DFT results

AmNpO₅ (space group C2/c, monoclinic) / DFT-r2SCAN / magnitude of the spin contribution to the neptunium magnetic moment in the presence of SOC 0.86 μ_B / magnitude of the spin contribution to the americium magnetic moment in the presence of SOC 4.37 μ_B / net spin magnetic moment including spin–orbit interaction 3.89 μB per formula unit
Zr₂MnTl₂Se₆ (space group C2/m, monoclinic) / r²SCAN+rVV10 / E_f -1.16 eV/atom
ZnBa₂ (space group I4/mmm, tetragonal) / r²SCAN+rVV10 / imaginary dielectric function ε2 (interband only) at 3 eV 5.8 / imaginary dielectric function ε2 (interband only) at 5 eV 2.9
CuBiCsBr₆ (space group P1, triclinic) / r²SCAN+U+rVV10 / calculated band gap 0.67 eV
Gd2NiCuIn (space group Amm2) / DFT-r2SCAN / total magnetic moment per atom 0.00 μ_B/atom
AlVTi₂ (space group P4/mmm, tetragonal) / DFT-r2SCAN / free-carrier plasma frequency 2.75 eV / root mean square (RMS) electron velocity on the Fermi surface 2.15 ×10⁵ m/s / electrical resistivity times electron MFP 15.9 ×10⁻¹⁶ Ω m² / minimum plasma frequency 2.28 eV / ħω_p (max) 2.96 eV / ρλ product along the best axis 14.3 ×10⁻¹⁶ Ω m²
CrGeOS (space group Amm2, orthorhombic) / r²SCAN+rVV10 (remark: metallic, and in good metals electrons carry most of the heat) / bulk modulus divided by modulus of rigidity 2.77 / speed of longitudinal sound waves 3.97 km/s / vt 1.96 km/s / average acoustic velocity 2.20 km/s / Debye temperature (ΘD) 260 K / κL,min 0.69 W/m-K
Ag₂PdCa₃ (space group Cmmm, orthorhombic) / DFT-r2SCAN / real relative permittivity (n² − k²) at 633 nm -12 / absorptive part ε2 of the complex permittivity for 633 nm light 7.0
Ce₂Li₂Ge₃ (space group Cmcm, orthorhombic) / DFT-r2SCAN / smallest germanium–germanium separation d_min 2.49 angstrom / minimum Li–Ge interatomic distance 2.59 angstrom / minimum Li–Ce interatomic distance 3.13 angstrom / minimum Ce–Ge interatomic distance 3.16 angstrom
C14H16F2O2 (space group P-1) / r²SCAN+rVV10 / energy spacing of the two uppermost valence bands 0.03 eV
Ba6AgO2 (space group C2/c) / r²SCAN+rVV10 / E_f -1.26 eV/atom
CuPtNb₆ (space group Pm3̄, cubic) / DFT-r2SCAN / optical absorption per unit volume of a small spherical particle in water between 400 and 700 nm 10 μm²/μm³ / optical absorption per unit volume of a small spherical particle in water between 700 and 1350 nm 2.8 μm²/μm³
TiTaP (space group Pnma) / DFT-r2SCAN / CIELAB lightness 79 / CIELAB a* (+ red, − green) 0.00 / b* (CIELAB color) 3 / C* (CIELAB color) 3
AgLaSe₂ (space group Cc, monoclinic) / DFT-HSE06 / calculated band gap 2.01 eV
FeV₄Ti (space group C2/m, monoclinic) / DFT-r2SCAN / calculated band gap 0.00 eV
MoNpCdO₆ (space group P4₂nm, tetragonal) / r²SCAN+U / magnitude of the spin contribution to the neptunium magnetic moment in the presence of SOC 1.25 μ_B / magnitude of the spin contribution to the molybdenum magnetic moment in the presence of SOC 1.01 μ_B / net spin magnetic moment including spin–orbit interaction 2.93 μB per formula unit